Simulation summary

Within RPBE on rescaled r²SCAN geometries, a self-supporting film (orientation (10-10), thickness 1.78 nm) of Ti (titanium) in #194 (14 atomic layers, both faces Ti-terminated and cut 0.85 Å above the next layer) (remark: functionals differ widely on its moments) is found to have a density of states at the Fermi level of 1.12 states/(eV atom).

Within LDA on PBEsol geometries, amorphous Ru48Al12C40 (melt-quenched) (remark: some light atoms bonded to each other; a learned potential made the glass) is found to have a density of states at the Fermi level of 0.47 states/(eV atom).

A freestanding nanowire (growth direction [100], diameter 0.47 nm) of AlCu3 in #59 (with the a axis shorter than b, 6 atoms per repeat, as Al2Cu4) was studied in DFT-r2SCAN, where its density of states at the Fermi level equals 0.390 states/(eV atom).

Within RPBE on rescaled r²SCAN geometries, a self-supporting film (orientation (110), thickness 0.84 nm) of ZrSi2 (zirconium disilicide) in #63 (14 atomic layers, both faces Si-terminated and cut 0.37 Å above the next Si layer) is found to have a density of states at the Fermi level of 0.399 states/(eV atom).